Simulation summary

1. Co2Ni7, (11-20)-cut slab, ~8 Å thick ({211} of the parent cubic lattice): DFT-r2SCAN work function 4.61 eV
2. tetragonal TaAu2Cu (P4/mmm, No. 123), (110)-oriented surface, d_slab = 6.2 Å: DFT-PBEsol work function 4.73 eV
3. tetragonal Cd4FeOSe4 (I-4, No. 82), (100)-oriented surface, d_slab = 4.5 Å: DFT (LDA) work function 5.29 eV
4. orthorhombic Sr2CaAu (Pnma, No. 62), (010)-oriented surface, d_slab = 15.5 Å: DFT-PBEsol work function 2.55 eV
5. orthorhombic Zr5C4N (Immm, No. 71), (010)-oriented surface, d_slab = 9.3 Å: DFT-r2SCAN work function 3.42 eV
6. delafossite silver aluminum oxide (R-3m, No. 166), (10-10)-oriented surface, d_slab = 4.2 Å: AM05 work function 5.48 eV
7. Po (R-3m), (10-10) surface, 8.2 Å film: TASK work function 4.12 eV
8. tetragonal UNI (P4/nmm, No. 129), nanosheet, 2L: rVV10+SOC (remark: doubtful) work function 4.36 eV
9. hexagonal Zr2RuGa3 (P63/mmc, No. 194), (10-10)-oriented surface, d_slab = 13.5 Å: DFT-r2SCAN work function 3.66 eV
10. rhombohedral AlBAs2 (R3m, No. 160), (11-20)-oriented surface, d_slab = 5.5 Å: TASK (remark: doubtful) work function 5.13 eV
11. tetragonal BaPd2GaSb (P4/nmm, No. 129), (100)-oriented surface, d_slab = 6.9 Å: DFT-HSE06 work function 3.44 eV
12. rhombohedral Y3Sc2 (R-3m, No. 166), (11-20)-oriented surface, d_slab = 6.8 Å: DFT-PBEsol work function 3.08 eV
13. CaZnP (C2/m), (110) surface, 14.9 Å film: BEEF-vdW work function 3.93 eV
14. SrLa4Pt4, (100) film, about 10 Å thick (on the ordered crystal's own axes), with Sc for the outermost La: DFT-r2SCAN work function 3.21 eV
15. TiMoSe4, sheet: WC work function 5.66 eV
16. tetragonal Hf5Co4Pd (P4/mmm, No. 123), (110)-oriented surface, d_slab = 8.8 Å: DFT-PBEsol work function 3.95 eV